First-principles data

r²SCAN+rVV10 run on α-quartz SiO2(0001) with 9.7 geminal silanols per nm², etch step (*O)2SiF(OH) + HF(g) + H2O(g) → (*O)SiF2(OH) + *OH + H2O(g) (HF breaking the Si-O back bond, with H2O as the proton's relay), 1.44 nm² cell (remark: the saddle covers only a later part of the step) finished: QTAIM charge of the reacting Si atom in the transition state = 3.36 e, QTAIM charge of the reacting F atom in the transition state = -0.88 e